Calculated properties

acetic acid adsorbed on bare α-quartz SiO2(0001), closed by siloxane bridges (adsorbed as the whole molecule, 0.70 per square nanometre) was studied in RPA@PBEsol//r2SCAN+rVV10 (remark: not checked against measurements), where its adsorption energy, defined as E(adsorbate/surface) − E(surface) − E(free adsorbate) equals -0.27 eV.